First-principles data

Crystal  Symmetry  Case  Functional  Remark  Substitution energy [eV]
tetragonal Nb$_{2}$MoSi$_{2}$  P4/mbm  Ta substitutional on Mo (TaMo), site fraction 1/6  r2SCAN  -  -0.46
hexagonal Sr$_{7}$H$_{12}$Cl$_{2}$  P$\bar{6}$  Na substitutional on Sr (NaSr) (3-fold site), site fraction 1/14  MACE-MPA-0 (machine-learned potential)  -  0.78
tetragonal LiCd$_{2}$AlSe$_{4}$  I$\bar{4}$  Pb substitutional on Al (PbAl), site fraction 1/5  HSE06  doubtful: it includes the strain energy of another functional's geometry  2.52
RbCu2Br3  Cmcm  S substituting for Br (4-fold site), 1 in 12  PET-OMat-S (machine-learned potential)  -  0.47
Mg2MoPd9  P4/mmm  Cd substituting for Mg, 1 in 8  PET-OMat-S (machine-learned potential)  -  0.90
monoclinic Pt$_{2}$Te$_{3}$  C2/m  Bi substitutional on Pt (BiPt) (next to 6 Te), site fraction 1/12  r2SCAN  -  1.80
Pt2Si  P31m  Ca substituting for Pt (4-fold site), 1 in 18  r2SCAN  -  -0.02
rhombohedral AlB$_{3}$P$_{4}$  R3m  N substitutional on P (NP) (site 3 of 4), site fraction 1/16  PBEsol  -  -2.46
Rb2K2HgP2  R-3m  As substituting for P, 1 in 8  PBEsol  -  -0.17
cubic PuS  Fm$\bar{3}$m  N substitutional on S (NS), site fraction 1/16  LDA  doubtful: it includes the strain energy of another functional's geometry  1.38
rhombohedral RhBiS$_{2}$  R$\bar{3}$m  O substitutional on S (OS), site fraction 1/14  PBEsol  -  -0.18
La3AlO  Cmcm  Zr substituting for La (15-fold site), 1 in 18  HSE06  -  0.52
triclinic Hf$_{3}$Nb$_{4}$C$_{2}$N$_{5}$  P1  Se substitutional on N (SeN) (site 3 of 5), site fraction 1/10  r2SCAN+rVV10  -  4.51
Zr3Au3Cu2  P-62m  Sc substituting for Zr, 1 in 9  PBEsol  -  -0.46
tetragonal La$_{2}$Ir$_{4}$ZnGe$_{3}$  P$\bar{4}$m2  Ga substitutional on Zn (GaZn), site fraction 1/4  N12  doubtful: it includes the strain energy of another functional's geometry  -0.64
trigonal Cu$_{2}$Al$_{3}$  P$\bar{3}$m1  Na substitutional on Al (NaAl) (11-fold site), site fraction 1/27  r2SCAN  doubtful  0.87
trigonal KRhTe$_{2}$  P$\bar{3}$m1  Ru substitutional on Rh (RuRh), site fraction 1/9  optB88-vdW  doubtful: it includes the strain energy of another functional's geometry  1.10
L12 TiPt$_{3}$  Pm$\bar{3}$m  Gd substitutional on Ti (GdTi), site fraction 1/8  SevenNet-0 (machine-learned potential)  -  -0.21
PdNiIn4  Fmmm  Zn substituting for In, 1 in 16  PBEsol  -  0.21
rhombohedral Mg$_{4}$Ag$_{2}$Cu  R$\bar{3}$m  Al substitutional on Mg (AlMg) (11-fold site), site fraction 1/16  LDA  doubtful: it includes the strain energy of another functional's geometry  -0.03
YAu2  I4/mmm  Cd substituting for Au, 1 in 18  PBEsol  -  0.79
Sn4AsSeS2  P2/m  I substituting for S (site 1 of 2), 1 in 8  PBEsol  -  0.58
rhombohedral Rh$_{4}$SiP  R$\bar{3}$m  As substitutional on P (AsP), site fraction 1/4  MACE-MPA-0 (machine-learned potential)  -  1.04
tetragonal Rh$_{2}$PtIn  I4/mmm  Cd substitutional on In (CdIn), site fraction 1/8  HSE06  -  1.03
cubic Au  Im$\bar{3}$m  Y on a lattice site (YAu), site fraction 1/32  HSE06  doubtful  -2.71
rhombohedral Zr$_{4}$SnS$_{8}$  R$\bar{3}$m  Ta substitutional on Zr (TaZr) (site 1 of 2), site fraction 1/8  PET-MAD-S 1.6 (machine-learned potential)  -  2.46
orthorhombic Ta$_{5}$B$_{2}$Si  Fmmm  In substitutional on Si (InSi), site fraction 1/4  WC  doubtful: it includes the strain energy of another functional's geometry  3.58
cubic WSTe  F$\bar{4}$3m  As substitutional on S (AsS), site fraction 1/16  HSE06  doubtful: the cells may differ in a second way, such as a distortion that only some of them made, so their differences needn't come from the stated change  0.73
tetragonal LaPd$_{6}$In  P4/mmm  Sn substitutional on In (SnIn), site fraction 1/4  optB86b-vdW  doubtful: it includes the strain energy of another functional's geometry  -0.35
La3CuGeS7  P63  P substituting for S (site 2 of 3), 1 in 14  LDA  doubtful: it includes the strain energy of another functional's geometry  2.93
orthorhombic CaSiN$_{2}$  Pna2$_{1}$  As substitutional on N (AsN) (site 2 of 2), site fraction 1/16  r2SCAN+D3(BJ)-ATM  doubtful: it includes the strain energy of another functional's geometry  3.26
tetragonal SrPdSb  I4$_{1}$md  Ca substitutional on Sr (CaSr), site fraction 1/10  PBEsol  -  0.19